First-principles data

Calculations on BiSbO3 (Pna2_1) with r2SCAN+D3(BJ) (remark: doubtful: it includes the strain energy of another functional's geometry) yield a ΔH_mix relative to Bi2O3 (Pccn) and Sb2O3 (Pccn) of -14.37 meV atom⁻¹.